Calculated properties

When a nanosheet of TiS<sub>2</sub> is calculated with PW91 (remark: doubtful: the gap is so narrow that the bands may be crossed or inverted), the calculated smallest direct gap is 0.423 eV.